| Compound | Space group | System | Functional | Change in volume [%] |
|---|---|---|---|---|
| NbCo4Ti5 | P4/mmm | at 3 GPa | DFT-r2SCAN | -1.823 |
| V₄InAlC₂ | P6̄m2, No. 187 | at 6 GPa | DFT-r2SCAN | -3.135 |